Simulation summary

At the PBE level, a lead-for-aluminum substitution in Al1 O3 Sc1 [R3c] (doped with 25% lead) shows a net spin magnetization integrated over the cell of 0.996 Bohr magnetons and a highest spin moment of any atom of 0.225 Bohr magnetons.